Compound  Theory  Remark  Nearest-neighbour distance to Al at the preferred adsorption site [angstrom]  had at the global-minimum site (zero at the clean surface's outermost atom) [angstrom]  Magnitude of the Hirshfeld atomic spin population N↑ − N↓ of the adatom at the minimum-energy site [Bohr magnetons]
a single Co adatom on Al(111) with Pt in a quarter of its top layer  r2SCAN+rVV10  a lower site may have been missed; the adatom is metastable, as it's lower once it enters or rearranges the surface; functionals disagree on its spin; the added element's arrangement is assumed  2.43  1.79  2.05